First-principles data

Ca3Ag3PAs2 (P-6)
functional: LDA
mean atomic volume: 19.6 Å³/atom

rock-salt titanium monocarbide, at 3 GPa
functional: PBEsol
N(E) within ~0.2 eV of EF: 0.149 states/eV per atom

SnCdSe2, freestanding sheet, +1.5% uniaxial strain along a shortest lattice vector
functional: r²SCAN
in-plane transverse strain: -0.150 %

LaBC (I4mm)
functional: optB88-vdW
formation energy from the elements: -0.02 eV per atom

Y2Si2O7 (P21/m)
functional: PBEsol
minimum optical phonon frequency ω_min at the Γ point (imaginary modes negative): 105.8 1/cm
average ε∞: 3.343
directionally averaged long-wavelength refractive index: 1.828
experiment: Y2Si2O7 (phase not stated): refractive index = 1.738 (at 589 nm, middle principal value)

HfTaSi4 (F222, No. 22)
functional: LDA
N(E) within ~0.2 eV of EF: 0.218 states/eV per atom

HS (P63mc, No. 186)
functional: r2SCAN+rVV10
mean atomic volume: 13.2 Å³/atom

ScBi2AlO6 (R3)
functional: PBE
mean atomic volume: 12.8 Å³/atom

TaVSe5 (I4mm, No. 107), at 1.5 GPa
functional: PBE
relative volume variation: -4.218 %

titanium orthosilicate (TiSiO4) (P21/c, No. 14), on the lattice of SnSiO4
functional: r²SCAN
calculated smallest direct gap: 1.804 eV

WMoSe2Te2 (P3m1, No. 156), -0.8% uniaxial strain along [1-100]
functional: GW (G0W0@PBE)
remark: doubtful
calculated bandgap energy: 0.80 eV

ordered Ge0.5Si0.5O2 (C2221, No. 20), +2% uniaxial strain along [001]
functional: PBE
mean atomic volume: 15.6 Å³/atom

RuIr3O8 (R-3, No. 148), +3% biaxial strain in the (11-20) plane
functional: PBE
mean atomic volume: 10.3 Å³/atom

CaCdPCl (Pmm2, No. 25)
functional: PBE
compression modulus: 40 GPa

sanmartinite (zinc tungstate)
functional: PBE
shortest Zn–X distance (X in the first shell): 2.067 Å
distance from zinc to the furthest atom in its first coordination sphere: 2.264 Å

CoAuNi2Si4 (Pm)
functional: SevenNet-l3i5 (machine-learned potential)
formation energy from the elements: -0.33 eV per atom